Calculated properties

r2SCAN ΔSCF on r2SCAN+rVV10 geometries gives a C atom (in C2H5S; bonded to 2 H, C and S) of the adsorbed product of the step OH* + EtSH → SEt* + H2O on α-cristobalite SiO2(101) with 4.9 single silanols per nm² (coverage 0.61 per nm²) (remark: not checked against measurements; the product may have lower forms) a core-level C 1s binding-energy shift (relative to C bonded to 2 H, C and S in gaseous EtSH) of -0.28 eV, an initial-state part of the C 1s shift (relative to C bonded to 2 H, C and S in gaseous EtSH) of 0.68 eV and a final-state (screening) part of the C 1s shift (relative to C bonded to 2 H, C and S in gaseous EtSH) of -0.96 eV.
HSE06 ΔSCF on r2SCAN+rVV10 geometries predicts that a C atom (bonded to 2 H, N and C; one of 2 alike) of intact adsorbed trimethyl(pyrrolidino)silane on amorphous HfO2 with 6.7 OH per nm² (coverage 0.84 per nm²) (remark: not checked against measurements; one small patch, and a learned potential made the glass) has a core-level C 1s binding-energy shift (relative to C bonded to 2 H, N and C in gaseous SiMe3(NC4H8)) of -1.09 eV.
PBEsol ΔSCF on r2SCAN+rVV10 geometries predicts that a C atom (in C6H10; bonded to 2 H and 2 C; one of 2 alike) of reacted 3-hexyne (inserted into a surface Si-Si bond) on OH/H-terminated Si(100)-(2×1) (one of each per dimer, all OH on the same side of the dimer row) (coverage 0.85 per nm²) (remark: not checked against measurements; other products may be lower) has a core-level C 1s binding-energy shift (relative to C bonded to 2 H and 2 C in gaseous hexyne) of -1.94 eV.
HSE06 ΔSCF on r2SCAN+rVV10 geometries predicts that a C atom (in C4H12NSi; bonded to 2 H, N and C; one of 2 alike) of the adsorbed product of the step O-H* + SiH2(NEt2)2 → O-SiH2(NEt2)* + HNEt2 on hydroxylated (0001) surface of α-Al2O3 with a bridging OH density of 15.3 nm⁻² (coverage 0.73 per nm²) (remark: not checked against measurements; the product may have lower forms) has a core-level C 1s binding-energy shift (relative to C bonded to 2 H, N and C in gaseous SiH2(NEt2)2) of -1.05 eV.
RPBE ΔSCF on r2SCAN+rVV10 geometries gives a C atom (in C2H6NSi; bonded to 3 H and N; one of 2 alike) of reacted SiH3(NMe2) (split into C2H7NSi (on Ru) and 2 × H (on Ru)) on Ru(0001), with a quarter layer of O in hcp hollows (2×2) (coverage 0.99 per nm²) (remark: not checked against measurements; other products may be lower; the hole is probably overscreened in this small cell) a core-level C 1s binding-energy shift (relative to C bonded to 3 H and N in gaseous SiH3(NMe2), after adding the adsorbate-free surface's work function) of -0.43 eV.
r2SCAN ΔSCF on r2SCAN+rVV10 geometries predicts that a C atom (in C5H5; bonded to H and 2 C; one of 4 alike) of reacted MgCp2 (split into C5H5Mg (on O and Zn) and C5H5 (on In)) on clean amorphous InGaZnO4 (coverage 0.86 per nm²) (remark: not checked against measurements; one small patch, and a learned potential made the glass; other products may be lower) has a ΔEB(C 1s) relative to C bound to H, 2 C and Mg in the free Mg(C5H5)2 molecule of -0.61 eV, an initial-state part of the C 1s shift (relative to C bonded to H, 2 C and Mg in gaseous MgCp2) of 0.57 eV and a final-state (screening) part of the C 1s shift (relative to C bonded to H, 2 C and Mg in gaseous MgCp2) of -1.18 eV.
PBEsol ΔSCF on r2SCAN+rVV10 geometries gives a C atom (bonded to H and 2 C, and to Mo of the surface; C-C 1.44 to 1.46 Å, C-surface Mo 2.46 Å) of intact adsorbed PhSH on bare (110)-oriented molybdenum surface (coverage 0.89 per nm²) (remark: not checked against measurements; at best metastable, as a reacted form is lower) a core-level C 1s binding-energy shift (relative to C bonded to H and 2 C in gaseous PhSH, 1.39 and 1.40 Å from its heavy neighbours, after adding the adsorbate-free surface's work function) of -0.66 eV.
HSE06 ΔSCF on r2SCAN+rVV10 geometries gives a C atom (in C2H6Al; bonded to 3 H and Al; one of 2 alike) of reacted AlMe3 (split into C2H6AlF (with F from the slab, with no bond to the surface) and CH3 (on Si)) on β-Si3N4(0001) with 6.0 F and 6.0 NH per nm² (coverage 0.67 per nm²) (remark: not checked against measurements; other products may be lower) a ΔEB(C 1s) relative to gaseous Me3Al (reference C bound to 3 H and Al) of -0.12 eV.